Crystal, System, Method, Remark, Isotropic ¹⁷O hyperfine coupling [MHz], Principal ¹⁷O hyperfine value (smallest in size) [MHz], Principal ¹⁷O hyperfine value (middle in size) [MHz], Principal ¹⁷O hyperfine value (largest in size) [MHz]
amorphous InGaZnO_x (In/Ga/Zn molar ratio 1/1/2), "O atom (neighbours Ga at 1.82 Å (which has 3 O), Zn at 1.99 Å (4 O), Zn at 2.12 Å (4 O), In at 2.28 Å (6 O); 3.05 Å from the defect) at an O vacancy (charge +1; the missing O was bonded to 1 In and 2 Ga; nearest metals Ga at 1.8 Å, In at 2.3 Å, Ga at 3.0 Å, Zn at 3.1 Å and Ga at 3.4 Å)", HSE06 on r²SCAN geometries, not checked against measurements; a learned potential made the glass; it may ionize in a larger cell; this form is never the stable one in HSE06, -50.4, -43.5, -43.8, -63.9
amorphous oxide of In and Zn in the atomic ratio 1:3, "O atom (neighbours Zn at 1.94 Å (which has 4 O), Zn at 2.05 Å (4 O), Zn at 2.07 Å (4 O), In at 2.30 Å (5 O); 2.68 Å from the defect) at an O vacancy (charge +1; the missing O was bonded to 2 In and 2 Zn; nearest metals Zn at 1.8 Å, Zn at 2.3 Å, In at 2.4 Å, In at 2.6 Å and Zn at 2.8 Å)", HSE06 on r²SCAN geometries, not checked against measurements; a learned potential made the glass; it may ionize in a larger cell; this form is never the stable one in HSE06, -78.0, -72.1, -72.4, -89.4
amorphous InGaZnO_x (In/Ga/Zn molar ratio 5/1/6), "O atom (neighbours Zn at 1.90 Å (which has 3 O), In at 2.18 Å (5 O), In at 2.20 Å (5 O), In at 2.39 Å (6 O); 2.73 Å from the defect) at interstitial H (charge 0; as H on metal; nearest metals Zn at 1.7 Å, Zn at 1.8 Å, Ga at 2.9 Å, In at 3.0 Å and Zn at 3.1 Å)", HSE06 on r²SCAN geometries, a learned potential made the glass; the structure isn't a minimum in HSE06; this form is never the stable one in HSE06, -5.0, 14.1, 14.2, -43.2
amorphous InGaZnO_x (In/Ga/Zn molar ratio 2/1/3), "O atom (neighbours Ga at 1.97 Å (which has 4 O), Zn at 1.98 Å (3 O), Zn at 1.98 Å (4 O), Zn at 2.06 Å (4 O); 2.48 Å from the defect) at an O vacancy (charge +1; the missing O was bonded to 2 In, 1 Ga and 1 Zn; nearest metals In at 1.9 Å, Zn at 2.2 Å, Ga at 2.3 Å, In at 2.8 Å and Zn at 3.7 Å)", LAK on r²SCAN geometries, not checked against measurements; a learned potential made the glass; this form is never the stable one in HSE06, -43.9, -35.1, -35.2, -61.4
non-crystalline InGaZnO₄, "O atom (neighbours Zn at 2.03 Å (which has 5 O), Zn at 2.09 Å (4 O), In at 2.15 Å (5 O), In at 2.27 Å (5 O); 2.82 Å from the defect) at an O vacancy (charge +1; the missing O was bonded to 3 In and 1 Ga; nearest metals In at 2.1 Å, In at 2.3 Å, Ga at 2.3 Å, In at 2.5 Å and Ga at 3.4 Å)", HSE06 on r²SCAN geometries, not checked against measurements; a learned potential made the glass; it may ionize in a larger cell; this form is never the stable one in HSE06, -63.4, -55.5, -56.0, -78.7
amorphous oxide of In and Ga in the atomic ratio 1:5, "O atom (neighbours Ga at 1.88 Å (which has 4 O), Ga at 1.92 Å (4 O), Ga at 1.96 Å (4 O); 1.71 Å from the defect) at an O vacancy (charge +1; the missing O was bonded to 3 Ga; nearest metals Ga at 1.8 Å, Ga at 1.8 Å, Ga at 2.1 Å, Ga at 3.6 Å and Ga at 3.7 Å)", LAK on r²SCAN geometries, not checked against measurements; a learned potential made the glass; this form is never the stable one in HSE06, -95.0, -86.0, -87.0, -112
amorphous InGaZnO_x (In/Ga/Zn molar ratio 1/3/6), "O atom (neighbours Zn at 1.91 Å (which has 3 O), Zn at 1.97 Å (4 O), Zn at 2.17 Å (4 O), In at 2.18 Å (5 O); 1.92 Å from the defect) at an O vacancy holding one H (charge 0; as H on metal; the missing O was bonded to 1 In and 2 Zn; nearest metals Zn at 1.8 Å, In at 2.2 Å, Zn at 2.5 Å, Zn at 2.8 Å and Zn at 3.0 Å)", HSE06 on r²SCAN geometries, not checked against measurements; a learned potential made the glass; it may ionize in a larger cell; this form is never the stable one in HSE06, -88.0, -72.0, -73.0, -119
amorphous oxide of Ga and Zn in the atomic ratio 1:2, "O atom (neighbours Ga at 1.83 Å (which has 4 O), Zn at 1.87 Å (3 O), Zn at 1.97 Å (4 O); 2.94 Å from the defect) at an O vacancy (charge +1; the missing O was bonded to 1 Ga and 2 Zn; nearest metals Zn at 1.6 Å, Ga at 1.8 Å, Zn at 2.4 Å, Ga at 3.2 Å and Zn at 3.4 Å)", HSE06 on r²SCAN geometries, not checked against measurements; a learned potential made the glass; this form is never the stable one in HSE06, -24.0, -9.5, -9.9, -52.7
amorphous oxide of Ga and Zn in the atomic ratio 2:1, "O atom (neighbours Ga at 1.80 Å (which has 4 O), Zn at 1.86 Å (3 O), Zn at 1.91 Å (4 O); 2.9 Å from the defect) at interstitial H (charge 0; as H on metal; nearest metals Zn at 1.7 Å, Zn at 2.8 Å, Ga at 3.2 Å, Ga at 3.3 Å and Ga at 3.4 Å)", r²SCAN, a learned potential made the glass; this form is never the stable one in HSE06, -6.7, 2.4, 3.0, -25.5
amorphous InGaZnO_x (In/Ga/Zn molar ratio 4/1/1), "O atom (neighbours Zn at 2.08 Å (which has 4 O), In at 2.11 Å (6 O), In at 2.16 Å (5 O), Zn at 2.38 Å (5 O); 2.33 Å from the defect) at interstitial H (charge 0; as H on metal; nearest metals Zn at 1.7 Å, In at 2.5 Å, In at 2.7 Å, Zn at 2.9 Å and In at 3.1 Å)", r²SCAN, a learned potential made the glass; the structure isn't a minimum in HSE06; this form is never the stable one in HSE06, -44.0, -16.0, -16.0, -98.0
amorphous InGaZnO_x (In/Ga/Zn molar ratio 1/3/2), "O atom (neighbours Zn at 1.94 Å (which has 4 O), In at 2.07 Å (5 O), Zn at 2.07 Å (5 O), In at 2.12 Å (5 O); 2.98 Å from the defect) at an O vacancy (charge +1; the missing O was bonded to 1 In and 2 Zn; nearest metals In at 2.0 Å, Zn at 2.0 Å, Zn at 2.5 Å, In at 3.4 Å and In at 3.4 Å)", HSE06 on r²SCAN geometries, not checked against measurements; a learned potential made the glass; this form is never the stable one in HSE06, -56.6, -46.1, -46.2, -77.5
amorphous InGaZnO_x (In/Ga/Zn molar ratio 1/2/1), "O atom (neighbours Ga at 1.83 Å (which has 3 O), Zn at 1.99 Å (4 O), In at 2.12 Å (5 O); 2.9 Å from the defect) at an O vacancy holding one H (charge 0; as H on metal; the missing O was bonded to 1 In, 2 Ga and 1 Zn; nearest metals Ga at 1.7 Å, In at 1.8 Å, Ga at 2.1 Å, Zn at 2.6 Å and Zn at 3.6 Å)", LAK on r²SCAN geometries, not checked against measurements; a learned potential made the glass; this form is never the stable one in HSE06, -40.1, -28.9, -29.4, -62.1
amorphous In-Ga-Zn oxide (In:Ga:Zn = 3:1:2), "O atom (neighbours Zn at 1.95 Å (which has 4 O), Ga at 2.14 Å (5 O), In at 2.19 Å (6 O), In at 2.24 Å (6 O); H at 2.24 Å; 2.24 Å from the defect) at interstitial H (charge 0; as H on metal; nearest metals Zn at 1.7 Å, In at 2.6 Å, In at 2.7 Å, Zn at 3.0 Å and Ga at 3.0 Å)", r²SCAN, a learned potential made the glass; the structure isn't a minimum in HSE06; this form is never the stable one in HSE06, -35.6, -19.0, -19.4, -68.3
amorphous InGaZnO_x (In/Ga/Zn molar ratio 1/1/4), "O atom (neighbours Zn at 1.91 Å (which has 4 O), Zn at 1.96 Å (4 O), In at 2.05 Å (3 O); 3.22 Å from the defect) at an O vacancy (charge +1; the missing O was bonded to 1 In and 2 Zn; nearest metals Zn at 1.8 Å, In at 1.9 Å, Zn at 1.9 Å, Zn at 2.9 Å and In at 3.0 Å)", LAK on r²SCAN geometries, not checked against measurements; a learned potential made the glass; this form is never the stable one in HSE06, -27.0, -11.0, -11.6, -58.4
amorphous In-Ga-Zn oxide (In:Ga:Zn = 2:1:2), "O atom (neighbours Ga at 1.97 Å (which has 5 O), Ga at 2.07 Å (4 O), Zn at 2.14 Å (4 O), In at 2.14 Å (4 O); 2.35 Å from the defect) with the most spin in its sphere at an O vacancy (charge +1; the missing O was bonded to 1 In, 1 Ga and 1 Zn; nearest metals Ga at 1.7 Å, Zn at 1.9 Å, In at 2.1 Å, Zn at 3.3 Å and In at 3.4 Å)", LAK on r²SCAN geometries, not checked against measurements; a learned potential made the glass; this form is never the stable one in HSE06, -103, -88.0, -88.0, -134
amorphous InGaZnO_x (In/Ga/Zn molar ratio 1/4/1), "O atom (neighbours Ga at 1.83 Å (which has 4 O), Ga at 1.86 Å (3 O), Zn at 1.86 Å (4 O); 3.09 Å from the defect) at an O vacancy (charge +1; the missing O was bonded to 2 Ga and 1 Zn; nearest metals Zn at 1.8 Å, Ga at 1.8 Å, Ga at 2.3 Å, Zn at 3.5 Å and In at 3.6 Å)", HSE06 on r²SCAN geometries, not checked against measurements; a learned potential made the glass; this form is never the stable one in HSE06, -60.0, -49.6, -50.1, -80.1